rev-vdW-DF2 predicts that tetragonal PbBrF [P4/nmm] has a net magnetization of 0.00 μ_B/atom. DFT (r2SCAN) predicts that cubic Ca4Rh3H12 [Im-3m] has a net magnetization of 0.00 μ_B/atom. DFT (r2SCAN) predicts that tetragonal YNiSi [I41md] has a net magnetization of 0.00 μ_B/atom. r²SCAN+rVV10 predicts that monoclinic K5Br7 [C2/m] has a net magnetization of 0.00 μ_B/atom. r²SCAN+rVV10 gives ZrRuTe [F-43m] a net magnetization of 0.00 μ_B/atom. DFT (PBE) predicts that Nb2PI2 [P-3m1] has a net magnetization of 0.00 μ_B/atom. DFT (PBE) predicts that orthorhombic SrCdAl [Imma] has a net magnetization of 0.00 μ_B/atom. DFT (r2SCAN) gives hexagonal SrIn3 [P63/mmc] a net magnetization of 0.00 μ_B/atom. r²SCAN+rVV10 gives rhombohedral Bi2Te3 [R-3m] a net magnetization of 0.00 μ_B/atom. DFT (r2SCAN) predicts that orthorhombic KNaTeS2 [Pmn21] has a net magnetization of 0.00 μ_B/atom. DFT (PBEsol) predicts that YAuZn [Pnma] has a net magnetization of 0.00 μ_B/atom. DFT (r2SCAN) predicts that rhombohedral MgSnO3 [R3m] has a net magnetization of 0.00 μ_B/atom.